Calculated properties

Zr7RhInAl in P4/mmm was studied in r2SCAN meta-GGA, where its theoretical density equals 7.04 g/cm³, its E_compound − E_competing phases equals 30 meV atom⁻¹, its atomization energy per atom equals 5.50 eV atom⁻¹ and its electronic DOS g(EF) equals 0.75 per eV per atom. SrPdC4 in P6/mmm was studied in r2SCAN meta-GGA, where its magnetic moment equals 0.00 μ_B/atom. Cs3LiAg2TeS2 in Cmcm was studied in HSE06+D3, where its computed smallest valence-to-conduction band separation at the same k-point equals 1.92 eV, its bandgap calculated with spin–orbit coupling (SOC) equals 1.89 eV, its theoretical density equals 5.06 g/cm³ and its E_compound − E_competing phases equals 39 meV atom⁻¹. Within HSE06 hybrid DFT, CuNbSe2 in P63mc is found to have a computed band gap of 0.63 eV. Ta7W in Pm-3 was studied in r2SCAN+rVV10, where its heat of formation equals 0.03 eV atom⁻¹. Within DFT (PBEsol), the (105) surface of LaRu2Ge2 in I4/mmm is found to have a surface energy per unit area of 1.52 J m-2. CuPt3O4 in Cmmm was studied in r2SCAN meta-GGA, where its heat of formation equals -0.55 eV atom⁻¹. Within r2SCAN+rVV10, Cs2HgSnS4 in P-1 is found to have a heat of formation of -0.87 eV atom⁻¹. Mg4Sn11Te16 in P4/mmm was studied in r2SCAN+rVV10, where its bulk modulus B equals 46 GPa. Sc2CoSi2 in C2/m was studied in r2SCAN meta-GGA, where its V/N equals 16.1 A^3/atom. β-gallium(II) sulfide was studied in the study of doping limits (r2SCAN+rVV10, against HSE06's band edges), where its E_CBM − E_pin for n-type doping equals -0.31 eV and its p-type Fermi level limit above Ev equals -0.45 eV. OsSiS in Pmn21 was studied in DD-r2SCANH with spin-orbit coupling, where its computed band gap equals 1.01 eV. Within r2SCAN+rVV10, CdZn2Sn3N6 in Pna21 is found to have a heat of formation of -0.07 eV atom⁻¹. La10Cu7O22 in Cmmm was studied in r2SCAN+U+rVV10, where its V/N equals 13.8 A^3/atom. a (110)-oriented ScNiRh2B surface in P4/mmm (non-spin-polarized) was studied in r2SCAN meta-GGA, where its surface energy per unit area equals 2.37 J m-2. Within r2SCAN meta-GGA, the (102) surface of LiCuGa2S4 in I-42m is found to have an IP of 5.61 eV. CuHgBeAlTe4 in Pc was studied in r2SCAN meta-GGA, where its theoretical density equals 6.06 g/cm³, its E_compound − E_competing phases equals 13 meV atom⁻¹ and its atomization energy per atom equals 2.97 eV atom⁻¹. Within r2SCAN meta-GGA, CuGaO2 in P-4m2 is found to have a magnetic moment of 0.00 μ_B/atom. Within r2SCAN meta-GGA, ScAl3O6 in Pna21 is found to have a shear modulus G of 86 GPa and an elastic modulus of 222 GPa. Within r2SCAN meta-GGA, a (11-1)-oriented tellurium dioxide surface in P21/c (remark: perhaps lowered by a distortion) is found to have a surface energy per unit area of 0.40 J m-2. Within r2SCAN meta-GGA, a (331)-oriented YNbRu2 surface in Fm-3m is found to have a work function φ of 3.38 eV. NdPaO4 in R-3m was studied in r2SCAN meta-GGA, where its shear modulus G equals 87 GPa and its elastic modulus equals 228 GPa. Within r2SCAN meta-GGA, the (110) surface of IrGe2 in P2/m is found to have a surface energy per unit area of 1.15 J m-2. Zr7Se8S6 in P-3 was studied in r2SCAN+rVV10, where its magnetic moment equals 0.00 μ_B/atom. Within r2SCAN meta-GGA, Ga2Al2GeSb2Te in P222 is found to have a shear modulus G of 33 GPa and an elastic modulus of 82 GPa. Within r2SCAN meta-GGA, KHf2N3 in P63/mmc is found to have a V/N of 13.9 A^3/atom. NiCr2O4 in I41/amd was studied in r2SCAN+U, where its theoretical density equals 5.21 g/cm³ and its E_compound − E_competing phases equals 23 meV atom⁻¹. Experimentally, NiCr2O4 (spinel, Fd-3m) has a density of 5.27 g/cm³. ordered Cs0.5Rb0.5MgP in P4/nmm was studied in HSE06 hybrid DFT, where its computed band gap equals 2.14 eV. Ni12Zn3Si in Im-3m was studied in r2SCAN meta-GGA, where its maximum local magnetic moment equals 0.45 μB, its magnetic polarization J equals 0.32 T, its magnitude of the spin polarization at the Fermi level equals 62 % and its lowest energy among non-FM spin configurations, referenced to FM equals 24 meV per magnetic atom. B2SO6 in P21/c was studied in r2SCAN+rVV10, where its V/N equals 10.5 A^3/atom. Within r2SCAN meta-GGA, Al2PI2Br in I-42d is found to have a theoretical density of 3.68 g/cm³, an E_compound − E_competing phases of 45 meV atom⁻¹ and an atomization energy per atom of 3.23 eV atom⁻¹. Within r2SCAN+rVV10, Pr32RuBi15Sb15Te in Pm-3m is found to have a theoretical density of 7.48 g/cm³, an E_compound − E_competing phases of 35 meV atom⁻¹ and an electronic DOS g(EF) of 0.10 per eV per atom.